When CuIn<sub>2</sub>PS<sub>2</sub> (I-4m2, No. 119) is calculated with HSE06 with spin-orbit coupling, the calculated band gap is 0.98 eV.
When ZnGaAl<sub>2</sub>SiN<sub>5</sub> (P2<sub>1</sub>, No. 4) is calculated with HSE06, the formation energy is -1.06 eV/atom.
When CdGaPS (R3m, No. 160) is calculated with r2SCAN+rVV10, the net magnetic moment is 0.00 μB/atom.
We ran r²SCAN on V<sub>Mg</sub>[0] in Mg<sub>9</sub>PtSi<sub>10</sub>P<sub>20</sub> (I-4, No. 82) and found that its change of the net moment by a vacancy is 0.01 μB.